| Crystal | Space group | Case | Functional | Mean density of states in a window of roughly ±0.4 eV centred on E_F [states/eV per atom] |
|---|---|---|---|---|
| Ag₆Cu | I4/mmm | point defect V_{Cu}×, supercell of 35 atoms | PBEsol | 0.273 |
| LaPt₈Sr₃ | Cm | point defect Cᵢ×, supercell of 36 atoms | BEEF-vdW | 0.509 |